Within harmonic transition-state theory on rev-vdW-DF2, CHOH* → COH* + H* on the N-terminated ε-TaN(10-11) surface (remark: this method missed its lab check on barriers) is found to have a log10 of the forward rate constant in s⁻¹ (200 °C) of 7.1, a log10 of the forward rate constant in s⁻¹ (300 °C) of 8.3, a log10 of the forward rate constant in s⁻¹ (400 °C) of 9.1 and a log10 of the backward rate constant in s⁻¹ (300 °C, per site at unit coverages) of 3.5.
Y-substituted polar orthorhombic ZrO2 with Y on 6.25% of cation sites and 1.56% of the O sites vacant to compensate it (lattice-matched to the polar phase's (001) plane under -1% biaxial strain, own minimum-energy orientation, cation disorder from a single Zr30Y2O63 SQS) was studied in r2SCAN+rVV10, where its effective coordination number of Y equals 6.4, its mean bond length of Y equals 2.252 Å, its effective coordination number of Zr equals 6.7, its mean bond length of Zr equals 2.137 Å, its effective coordination number of O equals 3.4 and its mean bond length of O equals 2.140 Å.
the gas-phase dissociation NiCpH⁻ → NiH⁻ + Cp was studied in ωB97M-V//ωB97X-D3(BJ) (remark: not checked against measurements; the double hybrid and the other functionals disagree; a ground state's spin is unsure), where its dissociation energy at 0 K equals 3.65 eV.
the reaction Ni(CH3CH(CH2)NC(CH3)NCH(CH3)CH3)* → Ni* + CH3CH(CH2)NC(CH3)NCH(CH3)CH3* on Al/Ni-terminated NiAl(110) was studied in optB88-vdW//rev-vdW-DF2 (remark: the same calculation in rev-vdW-DF2 missed its lab check; the saddle has no imaginary mode on a rigid slab), where its activation barrier from the adsorbed reactant equals 0.42 eV.
wurtzite GaN with In on 8.33% of the cation sites ((0001) film at +3% biaxial strain, one quasi-random Ga44In4N48 cell) was studied in GGA-PBEsol (remark: not checked against measurements), where its electromechanical coupling kt² equals 4.0 %.
Within r2SCAN+rVV10, Si(100)-(2×1) with one F on each dimer atom and adsorbed AlCl3 (coverage 0.85 per nm², reacted: split into AlFCl2 (with F from the surface, on F) and Cl (on Si), 1 Al-Cl bond opened) (remark: not checked against measurements; counts from the monomer, though the vapour can be largely dimers; other products may be lower) is found to have a reactive adsorption energy from the gas (negative if exothermic) of -1.26 eV.
the protonolysis channel of the gas-phase MoF6 + CH3CH(CH3)OH reaction leading to Mo(CH3CH(CH3)O)F5 + HF was studied in ωB97X-D3(BJ), where its activation entropy at 298 K and 1 bar (from separated reactants, singlet path) equals -181.5 J/(mol K) and its zero-point contribution to the activation enthalpy (from separated reactants, singlet path) equals -1.0 kJ/mol.
Within r2SCAN+rVV10, wurtzite AlN with C replacing N at the 180° domain wall on (10-10) (IDB* (zigzag), biaxial (0001) strain of +2%, defect charge state -1, areal density on the wall 1/(93 Å²)) (remark: not checked against measurements; uncorrected for its images' field, which can attract the wall) is found to have a binding energy to the wall (positive if they attract) of 0.032 eV and a size of its energy difference between the two domains of 0.000 eV.
Within scalar-relativistic MP2, an isolated system of two neutral vanadium atoms (lowest state found, E(AB) − E(A) − E(B)) (remark: not checked against measurements) is found to have an interaction energy (0.6 Å apart) of 524.4 eV, an interaction energy (0.7 Å apart) of 277.7 eV, an interaction energy (0.8 Å apart) of 152.1 eV and an interaction energy (0.9 Å apart) of 84.38 eV.
gaseous MgH⁻ (anion of: magnesium monohydride) was studied in ωB97M-V//ωB97X-D3(BJ), where its ground-state spin multiplicity equals 1.
Within PBEsol ΔSCF on r2SCAN+rVV10 geometries, a surface Ru atom (bonded to 9 Ru, and to C of the adsorbate; level with the adsorbate-free surface's top heavy atom; one of 6 alike) beside reacted AlMe3 (split into CH3Al (on Ru) and 2 × CH3 (on Ru)) on uncovered (0001) face of ruthenium (0.99 nm⁻² coverage) (remark: its lab check passed, but had no case like this; other products may be lower) is found to have a core-level Ru 3d5/2 binding energy (from the Fermi level, calibrated to one measured line) of 279.76 eV and a core-level Ru 3d5/2 binding-energy shift (relative to the substrate's own line) of -0.23 eV.
Within HSE06-D3(BJ)//r2SCAN+rVV10, the reaction SnH2* → Sn* + H2(g) (elimination from an adsorbed fragment; the group's H leaves with one of its own H atoms) bridging neighbouring atoms of two dimers in one row (Ge and Ge) on H-terminated Si(001)-(2×1) with one monolayer of Ge on top, bare only at the reaction site (in-plane supercell area 2.36 nm²) (remark: not checked against measurements) is found to have a reaction energy (to the separated products) of 0.55 eV, a reaction energy (to the adsorbed products, before desorption) of 0.41 eV and a desorption energy of the gaseous product of 0.14 eV.
the gas-phase reaction SbEt3 → SbEt2 + Et was studied in ωB97M-V//PBE0-D3(BJ), where its bond dissociation enthalpy at 298 K equals 233.8 kJ/mol, its Gibbs energy of reaction at 298 K and 1 bar equals 175 kJ/mol, its Gibbs energy of reaction at 500 K and 1 bar equals 135 kJ/mol and its Gibbs energy of reaction at 700 K and 1 bar equals 94 kJ/mol.
Within ωB97M-V/C-PCM//B3LYP-D4, the aqueous reaction of water with Si(NH2)2F-NHSiH3 (a model cluster for silicon nitride) that breaks the Si–N bond with the help of H2PO4⁻ (with 3 extra explicit water molecules and 1 M etchant, via an associative route) (remark: this method missed its lab check; ωB97M-V's Si-N barriers are far below those from measured etch rates) is found to have a Gibbs energy barrier at 25 °C (largest rise from the reactants or any minimum reached first) of 39.3 kJ/mol and a log10 of the Eyring rate per bond in s⁻¹ (25 °C, 1 mol/L of etchant) of 5.9.
AlMe2Cl adsorbed on AlN(0001), with OH on three in four of the top Al atoms and H2O on the rest (non-dissociative adsorption, θ = 1.00 nm⁻²) was studied in r2SCAN+rVV10 (remark: the slab has an unscreened polarization field; the surface is metastable, as it has a lower form), where its shortest bond from adsorbate Al to surface O equals 1.87 Å, its shortest hydrogen bond (O-H···Cl, from the surface's H to the acceptor) equals 2.07 Å, its largest change in Al-Cl bond length on adsorption equals 0.125 Å and its largest change in Al-C bond length on adsorption equals 0.026 Å.
Within ωB97M-V//ωB97X-D3(BJ), gaseous BCl(NEtMe) (name: chloro(ethylmethylamido)boron) is found to have a B 2p share of the orbital emptied by vertical ionization of 44 %, a B 2s share of the orbital emptied by vertical ionization of 26 %, a Cl 3p share of the orbital emptied by vertical ionization of 15 %, a share of the orbital emptied by vertical ionization that lies outside the free atoms' occupied shells of 8 % and a root-mean-square radius of the orbital emptied by vertical ionization of 1.6 Å.
Within HSE06 ΔSCF on r2SCAN+rVV10 geometries, a Cl atom (bonded to Mo, and to Ga of the surface; accepting an H bond from O) of intact adsorbed MoO2Cl2 on OH-terminated amorphous InGaZnO4 (6.9 OH nm⁻²) (0.86 nm⁻² coverage) (remark: its lab check passed, but had no case like this; one small patch, and a learned potential made the glass; the surface is metastable, as it has a lower form; partly dissociated, with a bond stretched by over 18%; at best metastable, as a reacted form is lower; a bond of the surface opens) is found to have a core-level Cl 2p3/2 binding energy (from the vacuum level of the adsorbate-free surface, calibrated to one measured line) of 203.69 eV.
the aqueous reaction of water with Si(NHSiH3)2F-NHSiH3 (a model cluster for silicon nitride) that breaks the Si–N bond with the help of H2PO4⁻ (with 3 extra explicit water molecules and 1 M etchant, via an associative route) was studied in LC-ωPBE-D3(BJ)/SMD//B3LYP-D4 (remark: this method missed its lab check; ωB97M-V's Si-N barriers are far below those from measured etch rates), where its Gibbs energy barrier at 25 °C (largest rise from the reactants or any minimum reached first) equals 43.1 kJ/mol and its log10 of the Eyring rate per bond in s⁻¹ (25 °C, 1 mol/L of etchant) equals 5.2.
CH3C(CH)O* → CH3C(C)O* + H* on Rh(111) was studied in RPBE//rev-vdW-DF2 (remark: not checked against measurements), where its reaction energy (each species adsorbed separately) equals 0.16 eV.
Within GGA-PBEsol, anatase TiO2 with 4 interstitial H and 1 Ti vacancy in 16 formula units (stress-free P-4 cell, most stable atomic arrangement found) (remark: not checked against measurements) is found to have a lowest zone-center optical phonon (51-atom cell, no LO-TO splitting) of 70 cm-1 and a highest zone-center optical phonon (51-atom cell, no LO-TO splitting) of 2974 cm-1.
the gas-phase dissociative electron attachment e⁻ + Ti(vinyl)4 → Ti(vinyl)3 + C2H3⁻ was studied in B2GP-PLYP-D3(BJ)//ωB97X-D3(BJ) (remark: not checked against measurements), where its thermochemical threshold energy at 0 K equals 2.24 eV.
Within optB88-vdW//rev-vdW-DF2, the reaction Al(N(CH3)2)(CH3)2* → Al(N(CH3)2)(CH3)* + CH3* on Al-terminated γ-TiAl(110) (remark: the same calculation in rev-vdW-DF2 missed its lab check; no saddle was found on the path; the top lies below the separated reactants or products) is found to have an energy of the proposed path's top above the adsorbed reactant of -0.05 eV and an energy of the proposed path's top relative to the gas-phase reactant of -1.81 eV.
Within LAK on r2SCAN geometries, an O atom (bonded to 2 In and 1 Ga; 2.67 Å from the defect) at an O vacancy holding one H (charge -1; as H on metal; the missing O was bonded to 2 In and 2 Ga; nearest metals Ga at 2.0 Å, In at 2.2 Å, In at 2.4 Å, Ga at 2.5 Å and Ga at 3.3 Å) in amorphous In-Ga oxide (In:Ga = 3:1) (remark: such values missed their lab check; a learned potential made the glass; it may ionize in a larger cell; metals trap two of the electrons, and in HSE06 such forms are almost never as stable as charge +1; includes a lasting rearrangement of the glass) is found to have a quadrupole coupling C_Q of ¹⁷O of 4.18 MHz.
Within r2SCAN+rVV10, the reaction Cl* + H* → HCl(g) (recombinative desorption) at the two atoms of one dimer (Si-Cl and Si-H) on otherwise H-covered Si(001)-2×1, with one C atom just under the site (2.36 nm² cell) (remark: this method missed its lab check on barriers; no saddle was found) is found to have an activation barrier of 3.16 eV.
Within GGA-PBEsol, an anatase cell of 8 TiO2 units with 7 of its titanium atoms replaced by tin (quasi-random site occupation (one cell), zero-stress geometry) (remark: the same calculation in r2SCAN+rVV10 missed its lab check; these methods wrongly put other TiO2 phases below rutile) is found to have an energy relative to the rutile phase of 176.4 meV per formula unit.
The reaction PhSH → SPh* + H* (by S-H scission; PhSH = benzenethiol) on amorphous Al2O3 with 7.2 OH per nm² (1.11 nm² cell, gas at 10 Pa) was studied in transition-state theory on ωB97M-V//r2SCAN+rVV10 (remark: r2SCAN+rVV10 missed its lab check on sticking probabilities; one patch of a glass that a learned potential made; the slab has a lower form; with estimated vibrations), where its log10 of the rate constant of the reaction from the adsorbed state in s⁻¹ (250 °C) equals 2.8.
the reaction WOCl4(g) + 2 SiCl4(g) + 7 H2(g) → WSi2(s) + 12 HCl(g) + H2O(g) was studied in ωB97M(2) with measured sublimation enthalpies and rev-vdW-DF2's formation energy of the solid (remark: the same calculation in ωB97M-V missed its lab check), where its reaction enthalpy at 298 K equals 5.91 eV.
Within transition-state theory on optB88-vdW//r2SCAN+rVV10, dichlorobis(cyclopentadienyl)hafnium adsorbed on a full inhibitor layer of aniline (bound by aniline → C6H6N* + ½ H2; 5.4 per nm²) on clean (111) facet of Cu (surface cell area 1.48 nm², p = 10 Pa) (remark: not checked against measurements; with estimated vibrations) is found to have a log10 of the equilibrium fractional coverage by the intact molecule, ignoring reactions (250 °C) of -8.8.
Within RPBE//rev-vdW-DF2, MoOCl4 [P-1, no. 2] (remark: not checked against measurements; has imaginary modes) is found to have a harmonic free energy of formation at 200 °C (from solid Mo and O2 gas at 1 bar and Cl2 gas at 1 bar) of -0.690 eV/atom, a harmonic free energy of formation at 300 °C (from solid Mo and O2 gas at 1 bar and Cl2 gas at 1 bar) of -0.627 eV/atom and a harmonic free energy of formation at 400 °C (from solid Mo and O2 gas at 1 bar and Cl2 gas at 1 bar) of -0.565 eV/atom.
Within r²SCAN, an O atom (neighbours Zn at 2.01 Å (which has 4 O), Zn at 2.03 Å (4 O), Zn at 2.03 Å (4 O), Zn at 2.04 Å (4 O); 1.97 Å from the defect) at an O vacancy (charge +1; the missing O was bonded to 4 Zn; nearest metals Zn at 1.8 Å, Zn at 1.9 Å, Zn at 2.0 Å, Zn at 3.0 Å and Zn at 3.3 Å) in amorphous In-Ga-Zn oxide (In:Ga:Zn = 1:1:4) (remark: a learned potential made the glass; it may ionize in a larger cell; this form is never the stable one in HSE06) is found to have a net s spin on the atom (in its PAW sphere) of 0.006 electrons and a net p spin on the atom (in its PAW sphere) of 0.022 electrons.
the gas-phase reaction La(iPr-fmd)3 + NH3 → La(NH2)(iPr-fmd)2 + HiPr-fmd (iPr-fmd: N,N'-diisopropylformamidinato) was studied in transition-state theory on PBE0-D3(BJ) (remark: not checked against measurements; the saddle lies below the separated products; the barrier from the reactants' complex may be much higher), where its log10 of the rate per molecule in s⁻¹ under 100 Pa of the co-reactant (200 °C) equals -1.4, its log10 of the rate per molecule in s⁻¹ under 100 Pa of the co-reactant (300 °C) equals 0.8 and its log10 of the rate per molecule in s⁻¹ under 100 Pa of the co-reactant (400 °C) equals 2.3.
A surface Ru atom (bonded to H, 6 Al and 4 Ru, and to Si of the adsorbate; 0.1 Å above the adsorbate-free surface's top heavy atom; one of 2 alike) beside reacted trisilylamine (split into H4NSi3 (on Al and Ru) and 5 × H (on Ru)) on bare RuAl (110) substrate (1.00 nm⁻² coverage) was studied in RPBE ΔSCF on r2SCAN+rVV10 geometries (remark: its lab check passed, but had no case like this; other products may be lower), where its core-level Ru 3d5/2 binding-energy shift (relative to the substrate's own line) equals 0.23 eV.